DFT results

At the LAK on r²SCAN geometries level, an O atom (bonded to 1 In, 1 Ga and 2 Zn; to 1 In, 1 Ga and 1 Zn without the defect; 3.50 Å from the defect) at interstitial H (charge +1; as a hydroxyl; nearest metals Zn at 2.5 Å, In at 2.6 Å, Zn at 2.6 Å, Ga at 2.7 Å and Zn at 2.9 Å) in InGaZnO4 in a low-density amorphous state at 5.53 g/cm³ (remark: such values missed their lab check; a learned potential made the glass; the structure isn't a minimum in HSE06; includes a lasting rearrangement of the glass) shows a nuclear quadrupole coupling constant C_Q of ¹⁷O of -2.82 MHz.